Relaxed structures from a DFT study of these cases:
- N on O's site with added H near the interface of amorphous SiO2 on amorphous InGaZnO4 (model 2)
- N on O's site near the interface of amorphous SiO2 on amorphous InGaZnO4 (model 2)

They can include metastable forms and reference structures, such as a clean host or a free molecule. Learned potentials proposed many of the starting structures, and made any amorphous part.

A periodic cell (Ga20In20NO149Si35Zn20, net moment 1 μB), relaxed in r2SCAN:
245
Lattice="11 0 0 0 11 0 0 0 26.7144" pbc="T T T"
In 8.408 5.77 0.072
In 10.998 9.022 0.073
Zn 9.033 1.145 0.235
O 6.966 1.428 0.19
O 3.545 9.046 0.154
O 7.278 3.932 0.497
Zn 10.731 3.504 0.595
O 6.707 6.875 0.733
Zn 5.854 0.095 0.898
O 6.808 9.45 0.887
O 9.743 10.532 0.994
Ga 2.544 10.516 1.113
Zn 2.672 7.554 1.242
O 9.736 7.798 1.296
Zn 2.308 2.557 1.714
O 3.964 6.227 1.696
O 4.23 0.047 1.795
O 9.562 2.394 1.764
O 1.448 9.167 1.811
O 0.995 4.094 2.003
O 9.067 5.322 2.089
O 1.619 0.841 2.155
In 8.493 9.223 2.272
Zn 10.708 6.544 2.356
Zn 10.565 0.72 2.455
In 7.924 3.445 2.553
In 5.726 6.662 2.598
O 1.49 6.834 2.94
O 3.433 3.3 3.023
In 2.839 5.252 3.207
N 6.604 2.078 3.474
O 7.474 7.646 3.452
Ga 4.572 10.264 3.471
Ga 1.634 8.588 3.642
O 8.961 10.801 3.554
O 6.758 5.089 3.66
O 3.54 8.753 3.702
O 6.377 10.184 3.742
In 0.074 3.613 3.802
Ga 8.492 5.98 3.844
Zn 4.788 2.414 4.011
Zn 1.924 0.838 4.269
O 0.167 1.641 4.251
O 9.159 4.069 4.407
O 4.435 6.258 4.421
O 10.069 6.735 4.422
O 3.855 0.616 4.502
Ga 7.39 0.641 4.462
O 0.924 10.014 4.621
O 1.531 4.652 5.095
Zn 6.886 8.669 5.116
Zn 10.11 0.085 5.16
Ga 5.732 5.139 5.335
Ga 3.72 7.717 5.459
O 1.794 7.776 5.542
O 4.553 3.652 5.592
O 8.658 1.319 5.687
O 5.038 9.01 5.958
Ga 2.757 3.62 6.14
In 0.244 6.331 6.123
O 6.649 6.723 6.133
O 8.308 9.555 6.098
O 6.192 0.94 6.277
O 2.364 1.801 6.289
In 9.042 3.241 6.414
O 7.041 4.211 6.409
In 4.308 0.073 6.52
Ga 1.098 9.472 6.467
O 10.997 10.96 6.942
O 3.975 6.677 7.035
O 9.552 5.302 7.125
Zn 7.87 0.383 7.319
Zn 6.164 2.675 7.281
Ga 7.734 5.782 7.328
O 2.702 9.869 7.262
Ga 0.894 1.479 7.421
O 10.893 3.015 7.422
O 10.87 8.31 7.44
Zn 5.572 7.746 7.492
Ga 9.049 8.826 7.575
O 2.806 4.112 7.903
O 8.052 2.276 8.143
O 1.067 6.092 8.185
Ga 2.972 5.95 8.366
O 8.204 7.392 8.36
O 4.413 0.615 8.595
Zn 0.005 4.5 8.672
O 8.381 10.113 8.79
Zn 3.34 2.496 8.864
O 5.403 3.057 9.007
O 1.667 1.425 9.095
O 7.192 5.234 9.074
O 5.421 8.735 9.055
Ga 0.661 7.808 9.225
In 3.541 9.706 9.176
O 2.575 7.739 9.551
Ga 8.605 2.699 9.821
O 4.167 5.747 9.814
Ga 8.715 6.168 9.818
Ga 5.652 4.638 9.922
O 0.507 9.567 10.03
Zn 9.84 10.567 10.02
O 9.96 1.501 10.182
O 9.498 4.382 10.155
O 10.33 7.063 10.24
In 7.04 8.943 10.299
In 5.275 1.333 10.429
Ga 0.695 1.987 10.524
O 3.686 2.628 10.847
O 1.046 3.805 10.839
O 7.356 2.153 11.105
Ga 3.7 7.076 11.13
O 3.498 10.584 11.063
O 7.883 7.118 11.182
O 6.103 10.619 11.313
O 8.738 9.734 11.524
Ga 2.744 3.907 11.659
In 1.572 10.107 11.738
O 5.905 4.734 11.755
Zn 10.585 4.671 11.914
O 5.304 7.858 11.867
O 0.917 1.093 12.103
O 2.986 5.678 12.238
In 9.665 7.942 12.248
O 2.709 8.258 12.28
In 7.647 0.398 12.434
Zn 6.927 3.384 12.675
In 6.692 6.409 12.771
In 4.404 9.638 12.758
O 10.78 6.295 12.858
Zn 1.472 7.033 13.166
O 0.307 9.061 13.296
O 2.61 3.405 13.432
O 6.195 1.825 13.486
O 8.087 4.731 13.531
O 10.351 3.46 13.609
O 8.169 7.577 13.832
O 2.452 10.483 13.8
O 9.001 0.722 13.851
In 0.962 2.096 13.891
O 5.614 10.462 14.195
In 3.479 5.069 14.26
O 5.291 6.211 14.414
Si 1.146 9.847 14.481
Si 9.184 4.094 14.575
Si 5.626 0.979 14.757
O 0.182 0.062 15.003
O 2.179 6.49 15.076
Si 9.539 10.98 15.147
O 4.17 1.526 15.232
O 8.977 9.492 15.341
O 8.307 3.026 15.431
Si 8.175 8.104 15.36
O 4.033 8.227 15.615
O 1.651 2.462 15.738
Si 5.309 7.23 15.71
O 9.862 5.012 15.751
O 6.609 8.144 15.806
O 1.441 8.902 15.752
O 6.613 1.14 16.049
Si 2.527 7.754 16.048
Si 3.178 2.403 16.137
O 3.891 3.976 16.154
O 9.206 0.787 16.498
Si 7.998 1.854 16.493
O 8.873 7.231 16.508
O 5.103 6.216 16.959
Si 9.406 5.829 17.079
Si 4.661 4.737 17.427
O 2.553 7.496 17.628
O 3.187 1.939 17.673
O 5.928 3.881 17.859
O 8.245 5.062 17.908
O 7.986 2.416 18.006
O 10.567 6.16 18.159
O 0.762 0.771 18.408
Si 7.41 3.826 18.518
O 3.643 4.821 18.651
Si 2.035 1.759 18.786
Si 2.582 7.905 19.194
O 1.413 3.174 19.256
O 9.877 9.764 19.26
O 2.996 9.443 19.448
Si 10.866 0.042 19.563
Si 10.862 6.535 19.716
O 1.136 7.52 19.781
O 2.904 1.067 19.971
O 3.656 7.033 20.01
O 7.375 3.856 20.127
Si 3.805 5.441 20.148
O 9.937 1.125 20.355
O 9.694 7.413 20.439
O 0.134 5.133 20.504
Si 2.568 10.589 20.524
Si 9.301 8.978 20.608
O 0.971 10.496 20.63
Si 1.27 3.978 20.655
O 5.266 5.229 20.727
O 2.663 4.728 21.032
O 7.709 9.042 20.971
Si 6.505 4.44 21.367
Si 9.409 0.58 21.8
O 1 2.849 21.781
O 9.835 9.967 21.841
O 7.787 0.531 21.906
O 3.203 10.45 21.974
O 7.362 5.471 22.234
Si 7.255 10.005 22.23
O 5.885 3.244 22.257
O 5.664 9.87 22.323
O 10.057 1.507 22.948
Si 4.407 10.599 23.017
Si 0.481 2.256 23.183
O 4.864 1.103 23.364
O 9.636 4.976 23.388
O 8.835 7.394 23.359
Si 8.276 5.868 23.505
Si 5.313 2.623 23.614
O 7.852 9.717 23.72
O 1.408 1.21 24.025
O 3.966 3.367 24.189
O 0.497 3.48 24.224
O 0.948 6.01 24.278
Si 8.884 8.649 24.384
O 3.905 9.917 24.382
Si 10.791 4.891 24.489
O 6.465 2.777 24.756
O 3.219 7.353 24.803
O 10.317 9.161 24.846
O 7.563 5.617 24.902
Si 2.061 6.377 25.395
O 5.591 8.306 25.442
Si 4.01 8.655 25.376
Si 1.222 1.258 25.652
Si 3.474 3.527 25.72
O 8.172 8.143 25.784
O 2.761 4.963 25.915
O 10.243 4.906 26.037
O 10.797 1.82 26.176
O 2.39 2.364 26.254
O 1.552 10.801 26.261
Si 6.375 2.889 26.375
Si 6.746 8.216 26.537
O 1.311 7.149 26.599
O 4.772 3.187 26.675

A periodic cell (Ga20In20NO149Si35Zn20, charge -1), relaxed in r2SCAN:
245
Lattice="11 0 0 0 11 0 0 0 26.7144" pbc="T T T"
O 7.068 1.479 0.022
In 8.399 5.887 0.129
In 0.032 9.019 0.058
O 3.48 9.03 0.144
Zn 9.034 1.13 0.21
O 7.27 4.008 0.467
Zn 10.684 3.53 0.592
O 6.718 7.062 0.781
O 6.82 9.66 0.975
O 9.776 10.513 0.97
Ga 2.588 10.519 1.115
O 9.738 7.732 1.234
Zn 2.678 7.547 1.254
Zn 6.127 0.549 1.491
Zn 2.312 2.558 1.706
O 3.968 6.215 1.707
O 9.585 2.399 1.8
O 1.45 9.174 1.818
O 4.266 10.991 1.802
O 0.992 4.098 1.994
O 1.619 0.843 2.148
O 9.059 5.289 2.101
In 8.506 9.167 2.239
Zn 10.575 0.685 2.428
Zn 10.707 6.501 2.351
In 7.834 3.374 2.522
In 5.726 6.665 2.61
O 1.485 6.822 2.937
O 3.447 3.283 3.014
N 6.536 1.804 3.057
In 2.827 5.225 3.202
O 7.498 7.598 3.475
Ga 4.558 10.226 3.467
O 8.981 10.731 3.52
O 6.73 5.046 3.646
Ga 1.626 8.573 3.639
In 0.01 3.556 3.74
O 3.527 8.714 3.73
Ga 8.485 5.92 3.842
Zn 4.867 2.35 3.909
O 6.346 10.093 3.851
Zn 1.915 0.81 4.24
Ga 7.388 0.642 4.277
O 0.152 1.603 4.267
O 9.117 4.03 4.404
O 4.42 6.232 4.434
O 10.071 6.682 4.414
O 3.83 0.582 4.496
O 0.906 9.982 4.627
O 1.511 4.596 5.074
Zn 6.876 8.636 5.146
Zn 10.067 0.06 5.155
Ga 5.713 5.1 5.319
O 4.562 3.592 5.55
Ga 3.704 7.688 5.472
O 8.566 1.289 5.602
O 1.775 7.745 5.56
O 4.995 8.978 6.023
Ga 2.767 3.565 6.09
In 0.255 6.275 6.094
O 6.626 6.704 6.141
O 8.307 9.529 6.12
O 6.111 0.952 6.322
O 2.354 1.756 6.308
In 8.994 3.187 6.383
O 7.019 4.197 6.421
In 4.255 0.063 6.511
Ga 1.068 9.447 6.465
O 10.951 10.936 6.94
O 9.535 5.274 7.12
O 3.952 6.636 7.051
Zn 7.782 0.327 7.236
Zn 6.112 2.662 7.272
Ga 7.717 5.761 7.325
O 2.65 9.869 7.286
Ga 0.863 1.451 7.408
O 10.842 2.973 7.406
Zn 5.54 7.712 7.511
O 10.861 8.287 7.465
Ga 9.048 8.809 7.592
O 2.805 4.059 7.863
O 8.033 2.232 8.119
O 1.051 6.054 8.19
Ga 2.946 5.88 8.354
O 8.197 7.37 8.365
O 4.366 0.596 8.619
Zn 10.916 4.493 8.607
O 8.345 10.099 8.792
Zn 3.304 2.454 8.851
O 5.388 3.04 9.021
O 1.612 1.411 9.099
O 7.158 5.231 9.081
O 5.389 8.684 9.093
Ga 0.645 7.782 9.227
In 3.52 9.685 9.176
O 2.548 7.731 9.57
Ga 8.573 2.681 9.79
O 4.111 5.704 9.831
Ga 8.687 6.159 9.82
Ga 5.622 4.624 9.925
Zn 9.821 10.566 9.994
O 9.469 4.367 10.142
O 0.467 9.542 10.052
O 9.921 1.493 10.216
O 10.316 7.033 10.252
In 7.034 8.955 10.283
In 5.247 1.32 10.427
Ga 0.659 1.988 10.53
O 3.65 2.609 10.843
O 1.024 3.792 10.878
O 7.331 2.157 11.098
Ga 3.662 7.073 11.126
O 3.48 10.566 11.073
O 7.863 7.124 11.181
O 6.09 10.614 11.326
O 8.727 9.738 11.525
Ga 2.733 3.902 11.659
In 1.551 10.104 11.737
O 5.875 4.733 11.763
Zn 10.566 4.686 11.896
O 5.264 7.84 11.888
O 0.895 1.088 12.109
O 2.949 5.678 12.245
In 9.649 7.946 12.237
O 2.678 8.256 12.297
In 7.654 0.414 12.409
Zn 6.911 3.385 12.668
In 6.671 6.413 12.765
In 4.387 9.632 12.763
O 10.748 6.295 12.874
Zn 1.442 7.03 13.168
O 0.278 9.068 13.306
O 2.626 3.399 13.439
O 6.189 1.823 13.486
O 8.072 4.737 13.526
O 10.341 3.469 13.617
O 8.149 7.588 13.831
O 2.428 10.492 13.806
O 8.98 0.744 13.855
In 0.958 2.108 13.883
O 5.574 10.464 14.216
In 3.471 5.082 14.251
O 5.286 6.211 14.424
Si 1.122 9.856 14.483
Si 9.171 4.107 14.572
Si 5.612 0.985 14.758
O 0.16 0.071 15.014
Si 9.518 0.001 15.149
O 2.163 6.492 15.083
O 4.162 1.55 15.237
O 8.944 9.518 15.341
O 8.29 3.049 15.438
Si 8.158 8.121 15.355
O 4.019 8.233 15.605
O 1.637 2.478 15.736
O 9.848 5.03 15.75
Si 5.296 7.24 15.711
O 6.595 8.155 15.812
O 1.423 8.908 15.752
Si 2.513 7.763 16.042
O 6.597 1.155 16.054
Si 3.166 2.43 16.131
O 3.877 4.004 16.157
O 9.188 0.809 16.502
Si 7.979 1.875 16.497
O 8.871 7.257 16.503
O 5.094 6.237 16.969
Si 9.392 5.851 17.074
Si 4.644 4.759 17.433
O 2.548 7.515 17.624
O 3.178 1.984 17.672
O 5.907 3.901 17.873
O 8.22 5.089 17.892
O 7.967 2.443 18.01
O 10.546 6.176 18.164
O 0.763 0.807 18.401
Si 7.394 3.856 18.522
O 3.628 4.856 18.657
Si 2.029 1.799 18.787
Si 2.569 7.941 19.184
O 1.406 3.209 19.27
O 9.878 9.799 19.251
O 2.991 9.48 19.426
Si 10.87 0.075 19.557
Si 10.852 6.57 19.715
O 1.117 7.567 19.762
O 2.906 1.105 19.962
O 3.632 7.072 20.015
O 7.377 3.913 20.131
Si 3.802 5.482 20.152
O 9.947 1.169 20.338
O 9.685 7.451 20.436
O 0.142 5.177 20.511
Si 2.576 10.624 20.512
Si 9.296 9.02 20.603
O 0.979 10.529 20.62
Si 1.271 4.014 20.672
O 5.276 5.299 20.71
O 2.671 4.759 21.041
O 7.707 9.087 20.968
Si 6.487 4.476 21.372
O 7.777 0.582 21.848
Si 9.401 0.627 21.779
O 0.995 2.893 21.8
O 9.838 10.018 21.819
O 3.23 10.488 21.949
O 5.812 3.257 22.186
Si 7.258 10.061 22.226
O 7.327 5.47 22.295
O 5.673 9.886 22.343
O 10.04 1.545 22.934
Si 4.409 10.62 23.027
Si 0.46 2.295 23.199
O 4.887 1.117 23.377
O 9.63 5.097 23.413
O 8.732 7.487 23.366
Si 8.243 5.944 23.547
Si 5.3 2.657 23.582
O 7.898 9.846 23.706
O 1.392 1.251 24.032
O 3.94 3.371 24.161
O 0.43 3.514 24.233
O 0.987 6.016 24.279
Si 8.864 8.733 24.403
O 3.846 9.921 24.354
Si 10.781 4.951 24.515
O 6.482 2.907 24.667
O 3.276 7.347 24.808
O 10.342 9.145 24.825
O 7.562 5.722 24.96
Si 2.104 6.381 25.395
Si 4.007 8.691 25.385
O 5.601 8.456 25.487
Si 1.228 1.278 25.666
Si 3.499 3.526 25.712
O 8.144 8.333 25.821
O 2.797 4.967 25.917
O 10.231 4.965 26.056
O 10.802 1.837 26.187
O 2.4 2.382 26.253
Si 6.437 2.935 26.299
O 1.567 10.823 26.266
O 4.817 3.172 26.621
O 1.335 7.147 26.59
Si 6.735 8.44 26.615

A periodic cell (Ga20In20NO149Si35Zn20, charge +1), relaxed in HSE06:
245
Lattice="11 0 0 0 11 0 0 0 26.7144" pbc="T T T"
O 6.951 1.411 0.04
In 8.318 5.655 0.083
O 3.412 9.008 0.073
In 10.924 9 0.07
Zn 8.969 1.133 0.188
O 7.155 3.878 0.537
Zn 10.681 3.514 0.612
O 6.714 6.835 0.777
Zn 5.88 0.122 0.888
O 6.701 9.377 0.996
Ga 2.448 10.499 0.989
O 9.693 10.566 1.1
Zn 2.631 7.526 1.181
O 9.716 7.842 1.359
O 4.092 0.108 1.547
O 9.47 2.375 1.743
Zn 2.358 2.558 1.687
O 3.941 6.243 1.718
O 1.396 9.175 1.782
O 0.966 4.048 2.023
O 1.648 0.851 2.137
O 9.04 5.272 2.075
Zn 10.671 0.794 2.312
In 8.463 9.228 2.28
Zn 10.681 6.571 2.389
In 7.801 3.296 2.552
In 5.707 6.636 2.609
O 6.208 0.36 2.931
O 1.496 6.863 2.931
O 3.453 3.341 3.008
In 2.811 5.266 3.197
Ga 4.423 10.533 3.254
N 6.482 1.744 3.476
O 7.412 7.647 3.495
O 6.727 5.003 3.648
Ga 1.694 8.628 3.596
O 3.614 8.906 3.649
In 0.017 3.592 3.791
Ga 8.485 5.853 3.815
O 8.65 10.609 3.818
O 0.078 1.591 4.131
Zn 4.756 2.468 4.078
Zn 1.878 0.881 4.343
O 9.087 3.963 4.386
O 4.456 6.284 4.418
O 10.042 6.637 4.414
O 3.861 0.652 4.571
O 0.949 10.014 4.611
Ga 7.507 0.788 4.75
Zn 10.148 0.003 5.116
O 1.476 4.665 5.081
Zn 7.117 8.471 5.261
Ga 5.732 5.129 5.359
Ga 3.792 7.773 5.416
O 1.858 7.799 5.49
O 4.519 3.701 5.608
O 5.216 9.008 5.837
O 8.862 1.351 5.85
Ga 2.716 3.667 6.139
In 0.269 6.342 6.125
O 2.23 1.888 6.185
O 6.663 6.667 6.18
O 8.377 9.508 6.232
O 6.354 0.86 6.317
O 7.053 4.173 6.427
In 9.115 3.297 6.497
Ga 1.182 9.47 6.458
In 4.479 10.958 6.504
O 0.085 10.945 6.926
O 3.997 6.763 7.022
O 9.569 5.327 7.061
O 2.831 9.817 7.208
Ga 0.891 1.496 7.433
Zn 6.275 2.648 7.38
Ga 7.768 5.748 7.362
Zn 8.083 0.381 7.472
O 10.916 3.042 7.548
Zn 5.6 7.756 7.513
O 10.961 8.306 7.452
Ga 9.145 8.781 7.688
O 2.838 4.147 7.899
O 8.105 2.282 8.219
O 1.117 6.103 8.195
Ga 3.024 5.997 8.356
O 8.245 7.347 8.38
O 4.468 0.631 8.537
Zn 0.211 4.469 8.835
Zn 3.383 2.526 8.857
O 8.482 10.067 8.886
O 5.43 3.056 9.046
O 5.493 8.821 9.022
O 1.726 1.434 9.075
O 7.246 5.199 9.096
In 3.585 9.73 9.171
Ga 0.718 7.819 9.255
O 2.629 7.761 9.553
O 4.241 5.79 9.785
Ga 8.76 6.161 9.85
Ga 8.668 2.704 9.9
Ga 5.696 4.647 9.945
O 0.566 9.579 10.067
O 10.023 1.496 10.212
O 9.538 4.391 10.209
O 10.354 7.104 10.236
Zn 9.88 10.553 10.165
In 5.286 1.333 10.437
In 7.046 8.932 10.366
Ga 0.765 1.963 10.526
O 3.704 2.63 10.849
O 1.082 3.808 10.799
O 7.394 2.147 11.145
Ga 3.748 7.078 11.138
O 3.536 10.587 11.051
O 7.914 7.107 11.202
O 6.126 10.643 11.309
O 8.729 9.718 11.603
Ga 2.773 3.913 11.668
O 5.942 4.745 11.768
O 5.359 7.881 11.843
In 1.626 10.108 11.766
Zn 10.604 4.648 11.966
O 0.987 1.104 12.115
O 3.044 5.677 12.226
In 9.683 7.932 12.286
O 2.772 8.265 12.284
In 7.623 0.394 12.495
Zn 6.945 3.384 12.701
O 10.834 6.308 12.829
In 6.721 6.405 12.796
In 4.433 9.638 12.758
Zn 1.506 7.068 13.195
O 0.355 9.047 13.302
O 2.596 3.441 13.432
O 6.195 1.835 13.511
O 10.366 3.448 13.63
O 8.107 4.714 13.567
O 2.472 10.476 13.804
O 8.996 0.694 13.883
In 0.982 2.101 13.906
O 8.193 7.556 13.851
O 5.638 10.474 14.173
In 3.488 5.079 14.278
O 5.292 6.233 14.404
Si 1.167 9.85 14.494
Si 9.198 4.072 14.607
Si 5.634 0.979 14.776
O 0.19 0.058 14.998
O 2.211 6.513 15.077
Si 9.551 10.958 15.172
O 4.18 1.513 15.252
Si 8.193 8.087 15.379
O 9.02 9.459 15.351
O 8.341 2.993 15.457
O 4.058 8.237 15.634
O 1.678 2.462 15.735
Si 5.325 7.234 15.716
O 9.878 4.996 15.769
O 6.625 8.147 15.8
O 1.467 8.912 15.762
O 6.624 1.123 16.059
Si 2.553 7.768 16.065
Si 3.197 2.402 16.153
O 3.914 3.971 16.151
O 9.206 0.751 16.525
Si 8.008 1.827 16.518
O 8.864 7.2 16.524
O 5.128 6.204 16.945
Si 9.414 5.808 17.097
Si 4.675 4.736 17.43
O 2.567 7.505 17.637
O 3.191 1.949 17.686
O 5.934 3.881 17.876
O 8.264 5.029 17.919
O 7.975 2.395 18.024
O 10.573 6.157 18.164
O 0.766 0.774 18.395
Si 7.413 3.81 18.535
O 3.637 4.842 18.631
Si 2.029 1.763 18.788
Si 2.581 7.915 19.202
O 9.875 9.764 19.228
O 1.402 3.176 19.252
Si 10.859 0.041 19.537
O 2.995 9.45 19.456
Si 10.864 6.545 19.715
O 1.132 7.533 19.772
O 2.89 1.071 19.973
O 3.644 7.037 20.021
O 7.379 3.859 20.143
Si 3.795 5.447 20.134
O 9.917 1.124 20.308
O 9.694 7.423 20.429
O 0.136 5.148 20.504
Si 2.55 10.595 20.521
Si 1.263 3.988 20.644
Si 9.29 8.985 20.571
O 0.954 10.5 20.612
O 5.261 5.231 20.689
O 7.697 9.035 20.922
O 2.662 4.723 21.015
Si 6.469 4.43 21.357
Si 9.369 0.586 21.742
O 7.751 0.526 21.84
O 0.972 2.875 21.776
O 9.802 9.98 21.803
O 3.17 10.465 21.977
O 5.814 3.219 22.2
O 5.639 9.868 22.245
Si 7.23 10.001 22.168
O 7.277 5.455 22.274
O 9.993 1.525 22.891
Si 4.403 10.579 22.985
Si 0.411 2.265 23.146
O 4.867 1.071 23.378
O 9.541 4.97 23.412
O 8.753 7.388 23.404
Si 8.191 5.868 23.532
Si 5.26 2.612 23.566
O 7.801 9.726 23.672
O 1.318 1.211 23.995
O 3.894 3.327 24.131
O 0.398 3.459 24.218
O 0.873 5.979 24.261
O 3.93 9.856 24.337
Si 8.795 8.666 24.393
Si 10.711 4.875 24.488
O 6.409 2.85 24.698
O 3.159 7.312 24.747
O 7.484 5.631 24.935
O 10.223 9.181 24.874
Si 3.956 8.602 25.334
Si 2.002 6.348 25.354
O 5.516 8.221 25.518
Si 1.132 1.272 25.612
Si 3.408 3.495 25.657
O 8.092 8.22 25.815
O 2.717 4.937 25.87
O 10.173 4.891 26.039
O 10.726 1.824 26.19
O 2.316 2.352 26.212
O 1.412 10.799 26.209
Si 6.306 2.867 26.312
O 4.701 3.132 26.614
O 1.256 7.113 26.566
Si 6.688 8.182 26.59

A periodic cell (Ga20HIn20NO149Si35Zn20, charge +6), relaxed in HSE06:
246
Lattice="11 0 0 0 11 0 0 0 26.7144" pbc="T T T"
In 8.751 6.2 0.081
O 1.303 6.719 0.058
O 3.412 8.887 0.147
Zn 8.677 1.032 0.231
O 6.829 3.589 0.299
In 10.764 9.216 0.311
Zn 10.437 3.252 0.371
O 6.792 6.617 0.704
Zn 5.474 10.826 0.652
O 6.499 9.212 0.807
Ga 2.458 10.292 1.131
Zn 2.821 7.43 1.392
O 9.416 7.945 1.389
O 9.436 10.658 1.441
Zn 2.335 2.544 1.502
Zn 0.579 5.67 1.516
N 6.694 3.399 1.601
O 9.169 2.397 1.679
O 0.761 3.765 1.722
O 4.171 6.077 1.798
O 1.625 0.798 1.935
O 1.224 9.042 1.864
O 4.131 10.796 1.894
O 5.859 2.641 1.956
O 9.425 5.471 2.003
Zn 10.639 1.077 2.242
In 7.954 9.503 2.305
In 5.979 6.493 2.629
O 1.645 6.562 2.882
In 8.518 3.823 3.067
Ga 9.352 7.023 3.067
O 2.968 3.312 3.193
O 7.601 7.745 3.45
In 3.249 5.382 3.557
O 3.322 8.734 3.635
O 6.624 10.546 3.594
O 6.869 4.935 3.692
Ga 1.271 8.321 3.732
Ga 4.635 10.109 3.658
Zn 1.926 0.446 3.892
In 0.814 3.599 3.9
O 0.352 1.628 4.017
O 10.544 7.455 4.32
Zn 4.231 2.391 4.426
O 3.763 0.551 4.487
O 9.916 4.124 4.486
O 4.777 6.52 4.462
O 0.752 10.032 4.669
Zn 10.324 0.417 5.149
O 8.723 1.455 5.186
Ga 7.329 0.266 5.279
O 1.769 4.907 5.272
Ga 5.999 5.178 5.35
Zn 6.863 8.376 5.323
O 4.516 4.017 5.414
Ga 3.764 7.913 5.436
O 5.082 9.311 5.476
O 1.834 7.876 5.582
O 8.168 9.677 5.971
O 6.005 1.272 6.056
In 0.3 6.51 6.212
O 6.619 6.719 6.332
O 2.716 2.113 6.405
In 9.32 3.402 6.367
Ga 2.928 3.986 6.423
O 7.265 4.208 6.374
Ga 1.123 9.578 6.497
In 4.254 0.275 6.611
O 9.665 5.464 6.929
O 0.099 0.318 6.967
O 3.941 6.934 7.029
Ga 7.918 5.837 7.341
O 2.73 10.009 7.282
Zn 6.531 2.65 7.394
O 0.148 3.205 7.428
O 10.853 8.522 7.405
Ga 1.22 1.719 7.45
Ga 8.989 8.99 7.577
Zn 5.575 7.368 7.992
Zn 9.527 0.838 8.118
O 8.412 2.43 8.091
O 2.934 4.381 8.168
O 1.085 6.271 8.249
O 8.271 7.48 8.3
Ga 3.004 6.273 8.476
O 4.546 0.695 8.639
O 8.689 10.274 8.801
Zn 0.36 4.54 8.929
Zn 3.535 2.635 8.967
O 5.57 3.163 8.962
O 5.571 8.915 9.018
O 1.869 1.542 9.127
O 7.364 5.277 9.05
Ga 0.674 7.967 9.296
In 3.662 9.812 9.251
O 2.626 7.847 9.597
O 4.552 6.135 9.665
Ga 8.727 2.867 9.916
Ga 5.79 4.735 9.936
Ga 8.8 6.283 9.87
O 10.076 1.518 10
O 0.594 9.706 10.062
O 9.642 4.494 10.181
O 10.323 7.265 10.275
Zn 9.839 10.461 10.401
In 5.485 1.454 10.458
Ga 0.8 1.953 10.543
In 6.902 8.912 10.595
O 1.134 3.798 10.795
O 3.921 2.76 10.883
O 7.465 2.238 11.088
O 3.533 10.574 11.144
Ga 3.833 7.122 11.241
O 7.892 7.107 11.241
O 6.139 10.732 11.345
Ga 2.818 3.896 11.707
O 6.011 4.787 11.737
O 8.649 9.694 11.698
In 1.631 10.102 11.817
Zn 10.661 4.648 12.017
O 5.401 7.971 11.96
O 0.914 1.094 12.123
O 3.162 5.651 12.18
In 9.665 7.922 12.396
O 2.789 8.248 12.351
In 7.508 0.307 12.736
Zn 6.985 3.405 12.699
O 10.877 6.322 12.815
In 6.752 6.376 12.89
In 4.357 9.678 12.925
Zn 1.514 7.084 13.273
O 0.357 9.063 13.319
O 2.545 3.45 13.443
O 6.169 1.913 13.537
O 8.133 4.738 13.548
O 10.371 3.471 13.625
O 9.056 0.742 13.873
In 0.94 2.094 13.94
O 8.199 7.547 13.914
O 2.469 10.481 13.853
O 5.737 10.554 14.17
In 3.481 5.044 14.329
O 5.283 6.203 14.437
Si 1.158 9.845 14.544
Si 9.207 4.1 14.611
Si 5.628 1.06 14.827
O 0.19 0.056 15.037
O 2.213 6.494 15.095
Si 9.549 10.994 15.195
O 4.145 1.486 15.288
O 8.935 9.524 15.318
O 8.351 3.009 15.434
Si 8.19 8.111 15.439
O 4.052 8.225 15.646
O 1.642 2.432 15.759
O 9.86 5.046 15.757
Si 5.309 7.2 15.761
O 1.456 8.882 15.782
O 6.623 8.093 15.858
O 6.624 1.195 16.09
Si 2.55 7.747 16.099
Si 3.149 2.358 16.209
O 3.863 3.926 16.19
O 9.206 0.783 16.544
Si 8.026 1.876 16.533
O 8.964 7.294 16.566
O 5.053 6.171 16.975
Si 9.382 5.836 17.095
Si 4.604 4.705 17.469
O 3.126 1.876 17.734
O 2.546 7.476 17.667
O 8.123 5.118 17.81
O 5.858 3.849 17.932
O 8.008 2.473 18.022
O 10.507 6.032 18.227
O 0.71 0.673 18.444
Si 7.376 3.868 18.486
O 3.543 4.807 18.653
Si 1.967 1.674 18.836
Si 2.489 7.869 19.233
O 1.319 3.077 19.309
O 9.815 9.651 19.269
O 2.893 9.401 19.514
Si 10.777 10.953 19.564
Si 10.806 6.46 19.755
O 1.022 7.506 19.768
O 2.811 1.002 20.055
O 7.398 3.937 20.104
O 3.498 6.979 20.104
Si 3.694 5.396 20.157
O 9.778 1.014 20.307
O 9.622 7.303 20.506
O 0.115 5.09 20.582
Si 9.215 8.867 20.586
Si 2.438 10.525 20.581
Si 1.21 3.9 20.686
O 5.188 5.243 20.681
O 0.84 10.463 20.702
O 7.612 8.874 20.936
O 2.632 4.592 21.068
Si 6.403 4.417 21.257
Si 9.212 0.481 21.722
O 7.592 0.388 21.851
O 0.879 2.809 21.855
O 9.66 9.878 21.854
O 5.75 3.155 22.057
Si 7.116 9.849 22.142
O 3.044 10.348 22.059
O 7.181 5.416 22.273
O 5.532 9.654 22.275
O 9.798 1.45 22.882
Si 4.325 10.425 22.983
Si 0.248 2.106 23.129
O 4.857 0.923 23.321
Si 5.113 2.491 23.335
O 9.53 4.842 23.285
Si 8.26 5.825 23.343
O 8.887 7.298 23.461
O 7.674 9.572 23.686
O 3.703 3.12 23.916
O 1.085 0.976 23.978
O 0.239 3.257 24.301
O 0.802 5.848 24.302
Si 10.654 4.733 24.407
Si 8.756 8.628 24.383
O 3.929 9.787 24.435
O 6.231 2.84 24.544
H 7.012 4.757 24.836
O 2.948 7.256 24.797
O 7.562 5.55 24.852
O 10.059 9.204 25.104
Si 3.844 8.476 25.344
Si 3.171 3.226 25.421
Si 1.952 6.145 25.392
O 5.353 7.877 25.475
Si 0.944 1.001 25.583
O 7.983 7.983 25.736
O 2.704 4.723 25.762
O 10.052 4.82 25.964
O 2.06 2.183 26.082
Si 5.969 2.449 26.061
O 10.507 1.476 26.221
O 1.342 10.591 26.283
O 4.413 2.703 26.41
O 6.677 1.068 26.53
Si 6.549 7.944 26.497
